Simulation summary

| Crystal | Space group | System | Functional | Remark | Result | expt. |
|---|---|---|---|---|---|---|
| VTiO$_{4}$ | Pmma | (110) surface, 7.9 Å slab | MACE-MPA-0 (machine-learned potential) | - | surface energy σ 0.89 J m⁻² | - |
| Sn$_{2}$CaTe$_{3}$ | - | (001) slab, approx. thickness: 13 Å, orientation: {110} (parent cubic basis), substitution: Se for outermost Te | DFT-PBEsol | - | valence band maximum below the vacuum level 5.15 eV | - |
| Al$_{3}$Sc$_{5}$ | I4/mmm | - | DFT (LDA) | - | density of states within about 0.2 eV of the Fermi energy 1.016 states/eV per atom | - |
| PtFr$_{2}$H$_{2}$ | I4/mmm | Rh dopant on a Pt site, 1 out of 5 | DFT-r2SCAN | - | total magnetization of the cell 1 μ_B | - |
| Sc2Ta3C4 | C2/m | (001) surface, 20.6 Å film | MACE-MPA-0 (machine-learned potential) | - | surface energy σ 1.59 J m⁻² | - |
| Ga$_{3}$In | I4/mmm | (100) surface, 4.1 Å slab | optB88-vdW | doubtful: it includes the strain energy of another functional's geometry | surface energy σ 0.57 J m⁻² | - |
| In$_{3}$Sc$_{3}$Y$_{2}$N$_{8}$ | Cmm2 | - | DFT-r2SCAN | - | theoretical largest E$_{g}$ near the Fermi energy 1.776 eV; theoretical gap between the highest occupied and lowest unoccupied levels 1.776 eV | - |
| SnRh$_{4}$Ca$_{4}$Si$_{2}$GeN$_{4}$ | Pm | - | vdW-DF2 | - | density of states within about 0.4 eV of the Fermi energy 0.233 states/eV per atom | - |
| Ni$_{6}$PdCo$_{3}$ | P2$_{1}$/m | (010) surface, 3.5 Å slab | DFT-HSE06 | - | net magnetic moment μ 1.18 μ_B/atom | - |
| ZrSeTe | Cm | - | HSE06+D3(BJ) | - | density of states within about 0.4 eV of the Fermi energy 0.141 states/eV per atom | - |
| FeCoAl2 | Fm-3m | (110) surface, 10.0 Å film | DFT (LDA) | doubtful: it includes the strain energy of another functional's geometry | surface energy σ 2.74 J m⁻² | - |
| Pd$_{9}$Ti$_{2}$Ge | P4/mmm | Li dopant on a Pd site (site 3 of 4), 1 out of 36 | DFT-r2SCAN | - | lattice constant a 3.901 angstrom; c 11.61 angstrom; average bond length at the dopant site (12 nearest neighbors) 2.720 angstrom; change in average atomic volume -0.263 % | - |
| CoRu$_{3}$Sc$_{4}$ | I4/mmm | neutral H at an interstitial site, 32-atom host supercell, chemical potentials taken from the elemental phases | DFT-r2SCAN | - | energy of formation -0.85 eV | - |
| Au$_{3}$Pd$_{12}$Mn | P4/mmm | Cu dopant on a Pd site (site 5 of 5), 1 out of 24 | DFT-PBEsol | - | density of states within about 0.4 eV of the Fermi energy 1.140 states/eV per atom; spin polarization P close to the Fermi level 4.18 %; largest atomic spin magnetic moment 3.903 μ_B | - |
| Nb$_{3}$Ta$_{2}$C$_{2}$N$_{3}$ | P3m1 | neutral interstitial C, supercell of 40 atoms | DFT-PBEsol | - | density of states within about 0.4 eV of the Fermi energy 0.295 states/eV per atom | - |
| Au$_{4}$VHf | P4/mmm | (110) surface, 9.8 Å slab | DFT-PBEsol | - | vacuum work function 4.70 eV | - |
| Al$_{2}$CoRu$_{2}$ | I4/mmm | - | DFT-r2SCAN | - | density of states within about 0.2 eV of the Fermi energy 0.338 states/eV per atom; spin polarization P close to the Fermi level -0.15 %; largest atomic spin magnetic moment 2.268 μ_B; μ$_{orb}$ of the most magnetic element 0.071 μ_B | - |
| Ga$_{4}$PdSc | P2$_{1}$/m | neutral antisite Pd on the Ga sublattice (6-fold site), supercell of 24 atoms | N12 | - | density of states within about 0.4 eV of the Fermi energy 0.355 states/eV per atom | - |
| YLaPS | R3m | (11$\bar{2}$0) surface, 6.1 Å slab | DFT-r2SCAN | - | surface energy σ 1.32 J m⁻² | - |
| Au4Mg2SiGeS6Se2 | Cm | - | DFT-HSE06 | - | average distance between Si and its 4 nearest neighbours 2.180 angstrom; average distance between Ge and its 4 nearest neighbours 2.269 angstrom | - |
| AgAuZr$_{2}$ | I4/mmm | (100) surface, 8.5 Å slab | DFT-HSE06 | doubtful | density of states within about 0.2 eV of the Fermi energy 0.942 states/eV per atom | - |
| W$_{3}$TaS$_{7}$Te | P1 | neutral S vacancy (site 5 of 7), 24-atom host supercell, chemical potentials taken from the elemental phases | r²SCAN+D3(BJ) | - | energy of formation 3.63 eV | - |
| ZrCuBr$_{6}$ | C2 | neutral Br vacancy (next to 1 Cu), supercell of 32 atoms | PBEsol+DMFT | - | maximum PM-phase persistent d-shell moment 0.003 μ_B; largest instantaneous d-shell magnetic moment 0.129 μ_B | - |
| double perovskite NbAlSr$_{2}$O$_{6}$ | - | - | BEEF-vdW | - | theoretical largest E$_{g}$ near the Fermi energy 3.030 eV; theoretical gap between the highest occupied and lowest unoccupied levels 3.030 eV | - |
| UCs$_{2}$Br$_{6}$ | Fm$\bar{3}$m | (111) surface, 6.4 Å slab | DFT-PBEsol | - | mean nearest-neighbour distance 2.963 angstrom; film thickness (nucleus to nucleus) 3.175 angstrom; shortest interatomic distance 2.756 angstrom | - |
| YMg$_{4}$Sr$_{3}$ | P4/mmm | neutral antisite Sr on the Y sublattice, 32-atom host supercell, chemical potentials taken from the elemental phases | SevenNet-0 (machine-learned potential) | - | energy of formation 0.11 eV | - |
| PdTiP | - | (001) slab, thickness: approx. 11 Å, indexing: ordered cell, substitution: Zr for outermost Ti | DFT-PBEsol | - | density of states within about 0.2 eV of the Fermi energy 0.743 states/eV per atom | - |
| 1T-TiS$_{2}$ | - | - | HSE06+D3(BJ) | - | theoretical largest E$_{g}$ near the Fermi energy 0.422 eV; theoretical gap between the highest occupied and lowest unoccupied levels 0.422 eV | optical gap 0.7 eV (C6, 298 K, Ti1+xS2, x near 0) |
| La$_{5}$As$_{4}$Bi | I4/mmm | - | PET-OMat-S (machine-learned potential) | - | compression modulus 60 GPa | - |
| TiHfTe$_{4}$ | Imma | (110) surface, 8.3 Å slab | DFT-PBEsol | - | vacuum work function 5.01 eV | - |
| TiAuAl | P-6m2 | (11-20) surface, 10.9 Å film | DFT-r2SCAN | - | vacuum work function 4.56 eV | - |
| Ir1 Mo3 Ru1 W3 | R3 | Pt(Ir) defect, substituted fraction x = 1/4 | DFT-PBEsol | - | energy of substitution 0.09 eV | - |